Calculations on a sheet of Sn2SSe with HSE06@PBE yield a calculated band gap of 1.28 eV.